Calculated properties

We ran PET-MAD-S 1.6 (machine-learned potential) on orthorhombic Cd3Mg2S4Se (Imm2, no. 44) and found that its shear modulus (Hill average) is 17.48 GPa, its Young's modulus (Hill average) is 47.59 GPa, its Poisson's ratio (Hill average) is 0.361, its longitudinal speed of sound in a polycrystal is 4.510 km/s, its transverse speed of sound in a polycrystal is 2.103 km/s and its elastic Debye temperature is 241.4 K.

When trigonal Mo3N6WZr2 (P312, no. 149) is calculated with DFT (r2SCAN), the calculated band gap is 0.0 eV.

We ran PET-MAD-S 1.6 (machine-learned potential) on rhombohedral FeNaS3 (R-3, no. 148) (biaxial ε∥ = +1%, (0001) plane) (remark: doubtful: it relaxed to a cell whose proportions differ from the given one's by over 8%) and found that its volume is 19 Å³ per atom.

We ran PET-OMat-S (machine-learned potential) on monoclinic AcNaSe2Sr2Te2 (P2/m, no. 10) (under uniaxial strain of +1% in the [010] direction) and found that its energy relative to the unstrained cell is 0.597 meV/atom and its uniaxial stress, positive in tension is 0.549 GPa.

When FeI4 (Cmmm) is calculated with hybrid DFT (HSE06), the net moment is 0.0 μB per atom.

We ran GFN1-xTB (tight binding) on anatase O2Ti (I41/amd, no. 141) (biaxial ε∥ = -0.8%, (001) plane) and found that its energy relative to the unstrained cell is 0.902 meV/atom and its mean in-plane stress, positive in tension is -1.770 GPa.

When tetragonal Al5CoW (P4/mmm, no. 123) is calculated with PET-OMat-S (machine-learned potential), the energy of formation is -0.2 eV per atom.

When LuYPd4Al2 (P-6m2) is calculated with PET-OMat-S (machine-learned potential), the energy of formation is -1.0 eV per atom.

We ran r2SCAN+rVV10 on trigonal Al6N5P (P31m, no. 157) and found that its energy of formation is -1.4 eV per atom.

We ran DFT (LDA) on SrCa3S4 (P4/mmm) and found that its energy of formation is -2.3 eV per atom.

When cubic AsNi2 (Fm-3m, no. 225) is calculated with GAM (remark: without LO-TO splitting), the top optical phonon is 254 cm⁻¹.

When orthorhombic GaMgOP (Pca21, no. 29) is calculated with DFT (r2SCAN), the calculated band gap is 2.2 eV.